First-principles data

the oxygen adlayer formed by exposing Mo(110) to 1000 langmuirs of O$_2$ at 250 K was studied in kinetic Monte Carlo on r2SCAN (VASP), where its oxygen coverage equals 1 ML.